Computed values

| Compound | Symmetry | Functional | Result | experiment |
|---|---|---|---|---|
| ramsdellite manganese(IV) oxide | - | HSE06 | computed direct gap E_g^dir 3.09 eV | MnO2 (pyrolusite, P42/mnm): band gap = 0.25 eV |
| potassium dititanate | #12 | HSE06 | computed direct gap E_g^dir 5.19 eV; ρ_calc 2.99 g/cm^3; signed distance to the hull of all other phases (positive above) -15 meV atom⁻¹ | - |
| BeGaB3O7 | #12 | HSE06 | computed direct gap E_g^dir 6.44 eV; computed E_g^SOC 6.32 eV; ρ_calc 4.09 g/cm^3; signed distance to the hull of all other phases (positive above) 21 meV atom⁻¹ | - |
| CsYZnTe3 | #63 | HSE06 | computed direct gap E_g^dir 2.14 eV; computed E_g^SOC 1.87 eV | - |
| K2NaAs | #63 | HSE06 | computed direct gap E_g^dir 0.68 eV; computed E_g^SOC 0.60 eV; ρ_calc 2.13 g/cm^3; signed distance to the hull of all other phases (positive above) 47 meV atom⁻¹ | - |
| V2O5·3H2O | #1 | HSE06 | computed direct gap E_g^dir 3.42 eV | - |
| Hf2GeSiO8 | #119 | HSE06 | computed direct gap E_g^dir 6.87 eV | - |
| Sr3LaBiSe3 | #217 | HSE06 | computed direct gap E_g^dir 1.36 eV; computed E_g^SOC 0.97 eV | - |
| zinc germanium diphosphide | #82 | HSE06 | computed direct gap E_g^dir 1.52 eV; computed E_g^SOC 1.21 eV | ZnGeP2 (I-42d): band gap = 2.1 eV (single crystal, 300 K); ZnGeP2 (chalcopyrite, I-42d): smallest direct gap = 2.37 eV (298 K) |
| Ag3Ge5P6 | #217 | r2SCAN+rVV10 | computed direct gap E_g^dir 0.69 eV | band gap = 0.76 eV (single crystal, p-type) |
| NaLaHf2O6 | Pmn21 | HSE06 | computed direct gap E_g^dir 5.74 eV | - |
| NaGeP | #160 | HSE06+D3 | computed direct gap E_g^dir 2.24 eV; computed E_g^SOC 1.00 eV; ρ_calc 3.40 g/cm^3; signed distance to the hull of all other phases (positive above) 27 meV atom⁻¹ | - |